Calculated properties

r2SCAN+SOC run on Hf4TiCN4 [I4/m] finished: density of states within about 0.4 eV of the Fermi level = 0.322 states/eV per atom